{"formula": "Ge2O16Si4SnZr", "sg": "Cm", "xc": "r2SCAN", "average volume per atom [Å³ per atom]": 9}
{"formula": "(010)-oriented ordered Sr0.5Ca0.5Ga surface", "sg": "Amm2", "case": "6.2-Å-thick slab", "xc": "PET-MAD-S 1.6 (machine-learned potential)", "surface formation energy [J/m²]": 0.8}
{"formula": "F2HLi", "sg": "P6_3/mmc", "case": "neutral H vacancy defect (VH), relative to the pure elements, supercell of 32 atoms", "xc": "PBEsol", "formation energy [eV]": 4.2}
{"formula": "Cr2VW", "sg": "P4/mmm", "case": "Nb replacing W (Nb_W), sublattice concentration 1/8", "xc": "r2SCAN", "substitutional energy [eV]": 0.4}
{"formula": "(100)-oriented ordered Hg0.4Zn0.6Se surface", "sg": "Imm2", "case": "4.1-Å-thick slab", "xc": "LDA", "ionization potential [eV]": 5.8}
{"formula": "huntite C4CaMg3O12", "case": "S replacing O (SO) (site 2 of 3), sublattice concentration 1/24", "xc": "MACE-MPA-0 (machine-learned potential)", "substitutional energy [eV]": 4.3}
{"formula": "(001)-oriented AsCa2H surface", "sg": "P4/nmm", "case": "8.1-Å-thick slab", "xc": "PBEsol", "surface formation energy [J/m²]": 0.6}
{"formula": "(10-10)-oriented Ga3Hf3NiRh2 surface", "sg": "P-62m", "case": "6.1-Å-thick slab", "xc": "r2SCAN+rVV10", "electron work function [eV]": 4.1}
{"formula": "Hf2S6Se2SnTi", "sg": "Cm", "xc": "r2SCAN-L", "remark": "doubtful: it includes the strain energy of another functional's geometry", "energy relative to the composition-weighted average of HfTiS3Se and HfSnS3Se in their Pm forms [meV per atom]": 15.57}
{"formula": "La3Pt2", "sg": "R-3", "case": "neutral La vacancy defect (VLa) (10-fold site), cell size N_atoms = 30", "xc": "optB88-vdW", "remark": "doubtful: a label or description may not fit the structure that was computed", "electronic density of states near the Fermi level (within about 0.4 eV) [states/eV per atom]": 0.878}
{"formula": "delta′-NbN", "sg": "P63/mmc", "case": "In substituting for Nb, 1 in 18", "xc": "r2SCAN", "substitutional energy [eV]": 4.8}
{"formula": "ordered W0.6Mo0.4", "sg": "Fmmm", "xc": "LDA", "remark": "doubtful: it includes the strain energy of another functional's geometry", "ΔHf [eV atom⁻¹]": 0.0}
{"formula": "AuBiSbF12", "sg": "P1", "xc": "LDA", "remark": "doubtful: it includes the strain energy of another functional's geometry", "energy relative to the composition-weighted average of AuSb2F12 and AuBi2F12 in their P-1 forms [meV per atom]": 50.40}
{"formula": "Cu2KNbSe4", "sg": "Pm", "case": "Cd replacing Cu (CdCu) (site 2 of 2), sublattice concentration 1/8", "xc": "r2SCAN", "total spin moment ms of the cell [μ_B]": 1, "maximum spin magnetic moment on a single atom [μ_B]": 0.445}
{"formula": "CuPd12Sn3", "sg": "P4/mmm", "case": "neutral Cu-on-Sn antisite (CuSn) (site 2 of 2), relative to the pure elements, supercell of 32 atoms", "xc": "optB86b-vdW", "remark": "doubtful: it includes the strain energy of another functional's geometry", "formation energy [eV]": 1.9}
{"formula": "MoPd5", "sg": "P-62m", "case": "(10-10) surface, 8.3 Å film", "xc": "N12", "remark": "doubtful: it includes the strain energy of another functional's geometry", "surface formation energy [J/m²]": 1.9}
{"formula": "(100)-oriented ordered In0.2Al0.8P0.2Sb0.8 surface", "sg": "I-4", "case": "19.2-Å-thick slab", "xc": "MGGAC", "ionization potential [eV]": 5.6}
{"formula": "As2Mo", "sg": "Cmc2_1", "case": "neutral As vacancy defect (VAs) (5-fold site), cell size N_atoms = 36", "xc": "r2SCAN", "electronic density of states near the Fermi level (within about 0.4 eV) [states/eV per atom]": 0.466}
{"formula": "ordered Hf2Mo0.75W0.25Pb", "sg": "I4/mmm", "xc": "r2SCAN", "average volume per atom [Å³ per atom]": 20}
{"formula": "Ge2La2Sn", "sg": "P4/mbm", "case": "neutral Sn vacancy defect (VSn), cell size N_atoms = 30", "xc": "PBEsol", "electronic density of states near the Fermi level (within about 0.4 eV) [states/eV per atom]": 0.460}
{"formula": "(101)-oriented BaBi2Mg2 surface", "sg": "I4/mmm", "case": "8.8-Å-thick slab", "xc": "HSE06", "mean distance to the closest neighbouring atom [Å]": 3.029, "height difference between the highest and lowest nuclei in the film [Å]": 7.677, "shortest interatomic distance d_min [Å]": 2.826}
{"formula": "NbMoCoAl9", "sg": "P312", "case": "neutral Al vacancy (site 3 of 4), 36-atom cell", "xc": "PBEsol+DMFT", "maximum dynamically screened moment of a d shell in the paramagnetic state [μ_B]": 0.422, "largest unscreened (instantaneous) d-shell local moment [μ_B]": 1.771}
{"formula": "AlLa5Se8", "sg": "I-4", "case": "P replacing Se (PSe) (site 1 of 2), sublattice concentration 1/16", "xc": "HSE06", "remark": "doubtful", "substitutional energy [eV]": 1.4}
{"formula": "(11-20)-oriented NiAs-type SeTi surface", "case": "8.4-Å-thick slab", "xc": "r2SCAN+SOC", "electron work function [eV]": 3.8}
{"formula": "ordered Ba0.25Sr0.75S", "sg": "P6_3/mmc", "xc": "HSE06", "average volume per atom [Å³ per atom]": 29}
{"formula": "Al2AuTi", "sg": "P4/mmm", "xc": "PBEsol+DMFT", "maximum dynamically screened moment of a d shell in the paramagnetic state [μ_B]": 0.172, "largest unscreened (instantaneous) d-shell local moment [μ_B]": 1.668, "mass enhancement factor": 1.155}
{"formula": "ScAu2Al", "sg": "Fm-3m", "case": "Pb substituting for Al, 1 in 8", "xc": "r2SCAN+rVV10", "electronic density of states near the Fermi level (within about 0.4 eV) [states/eV per atom]": 0.363}
{"formula": "(110)-oriented CuRhTi surface", "sg": "I4mm", "case": "8.9-Å-thick slab", "xc": "PBEsol", "electronic density of states near the Fermi level (within about 0.2 eV) [states/eV per atom]": 0.873}
{"formula": "CrW2", "case": "(101) thin film, approx. thickness: 12 Å, orientation: {310} (parent cubic basis), substitution: Mn for outermost W", "xc": "PBEsol", "remark": "doubtful", "electronic density of states near the Fermi level (within about 0.2 eV) [states/eV per atom]": 0.776, "spin polarisation in the vicinity of the Fermi level [%]": 11.62, "maximum spin magnetic moment on a single atom [μ_B]": 3.100}
{"formula": "(100)-oriented Cu2Nb surface", "sg": "I4/mmm", "case": "4.1-Å-thick slab", "xc": "PBEsol", "electron work function [eV]": 4.4}
{"formula": "(100)-oriented As3BrHg2 surface", "sg": "C2/c", "case": "8.0-Å-thick slab", "xc": "TASK", "E_vac − E_CBM [eV]": 3.1}
{"formula": "(100)-oriented Bi3S6Sb surface", "sg": "Cmc2_1", "case": "10.9-Å-thick slab", "xc": "r2SCAN", "remark": "doubtful: the cells may differ in a second way, such as a distortion that only some of them made, so their differences needn't come from the stated change", "E_vac − E_CBM [eV]": 3.4}